At the DFT (r2SCAN) level, the (10-10) surface of PtAgBi2 (P-3m1) (7.7 Å film) shows a calculated bandgap of 0.0 eV.